Computed values

Within r²SCAN, Mg$_2$Pt in No. 180 is found to have a theoretical band gap of 0.0 eV. Within HSE06, ordered Cd$_{0.75}$Zn$_{0.25}$Se in No. 215 is found to have a theoretical band gap of 1.6 eV. MgSnF$_6$ (magnesium hexafluorostannate) in No. 148 was studied in HSE06, where its theoretical band gap equals 7.8 eV. Within HSE06, Pt$_2$SnO$_6$ in No. 12 is found to have a theoretical band gap of 2.4 eV. Experimentally, GaS (P63/mmc) has a band gap of 2.5 eV. GaS in C2/m was studied in HSE06+D3, where its theoretical band gap equals 2.6 eV. Within GW (G₀W₀@r2SCAN), MgAl$_2$SiN$_4$ in No. 31 is found to have a theoretical band gap of 6.4 eV. KCu$_3$O$_2$ in No. 164 was studied in DD-r2SCANH with spin-orbit coupling, where its theoretical band gap equals 3.2 eV. Within r²SCAN, Cs$_2$Ba$_2$Mg$_7$Ga$_4$F$_{24}$ in No. 227 is found to have a theoretical band gap of 5.0 eV. Within HSE06, ZnCoS$_2$ in No. 26 is found to have a theoretical band gap of 3.2 eV. PtAlO2 in R-3m was studied in r²SCAN, where its theoretical band gap equals 0.0 eV. CrTeSe in No. 156 was studied in r2SCAN+rVV10, where its theoretical band gap equals 0.0 eV. Hg$_2$NbSbO$_6$ in No. 5 was studied in HSE06, where its theoretical band gap equals 3.1 eV. Within r2SCAN+D4, ordered WSe$_{0.8}$S$_{1.2}$ in No. 160 is found to have a theoretical band gap of 0.9 eV. Hf$_2$HgC in No. 194 was studied in PBEsol, where its theoretical band gap equals 0.0 eV. L12 Pt3Ga in Pm-3m was studied in r²SCAN, where its theoretical band gap equals 0.0 eV. Within DD-r2SCANH, KMgPO$_4$ (magnesium potassium phosphate) in No. 4 is found to have a theoretical band gap of 9.3 eV. KBa$_{11}$Ru$_3$OsH$_{24}$O$_3$F in No. 6 was studied in HSE06, where its theoretical band gap equals 3.1 eV. Within r²SCAN, Ti$_3$MoC$_4$ in No. 221 is found to have a theoretical band gap of 0.0 eV. Ba$_3$AgBi$_4$O$_{12}$ in No. 139 was studied in r²SCAN, where its theoretical band gap equals 0.0 eV. LiBiSnS4 in P4/nnc was studied in HSE06, where its theoretical band gap equals 2.2 eV. Mg$_3$Hf$_5$N$_8$ in No. 166 was studied in r²SCAN, where its theoretical band gap equals 0.0 eV. Within DD-r2SCANH with spin-orbit coupling, GeBrF in No. 33 is found to have a theoretical band gap of 5.6 eV. CsZr$_2$Ti$_3$NbO$_{13}$ in No. 11 was studied in HSE06, where its theoretical band gap equals 4.7 eV. Within HSE06, Be$_5$Si$_2$N$_6$ in No. 18 is found to have a theoretical band gap of 4.5 eV. Within r2SCAN+U, CoSnTa$_2$O$_8$ in No. 63 is found to have a theoretical band gap of 2.4 eV. Experimentally, InSb (cubic, F-43m) has a band gap of 0.18 eV (300 K). wurtzite indium monoantimonide was studied in HSE06, where its theoretical band gap equals 0.4 eV. IrAlSi6 in R-3 was studied in HSE06, where its theoretical band gap equals 0.9 eV. Na$_2$InAlSn$_4$ in No. 5 was studied in HSE06, where its theoretical band gap equals 0.6 eV. NH$_4$In$_8$(PH$_4$)I$_{10}$ in No. 81 was studied in DD-RSH-CAM with spin-orbit coupling, where its theoretical band gap equals 2.3 eV. Within HSE06, LaCuO$_2$ in No. 194 is found to have a theoretical band gap of 3.8 eV. Within r2SCAN+U, 9R-barium manganese trioxide in No. 166 is found to have a theoretical band gap of 2.4 eV. Bi$_2$O$_2$Te (bismuth oxytelluride) in No. 139 was studied in HSE06, where its theoretical band gap equals 0.3 eV.